DFT results

[r²SCAN] CSe2 in P4_2/mnm, No. 136, P = 0.5 GPa, initial space group P42/mnm (remark: doubtful: it includes the strain energy of another functional's geometry): enthalpy relative to the Cmce structure = 20.60 meV/atom